According to HSE06, Th<sub>3</sub>PN<sub>6</sub> in Cmc2<sub>1</sub> has a maximum magnitude of the atomic-sphere moment μ(N) of 0.21 Bohr magnetons.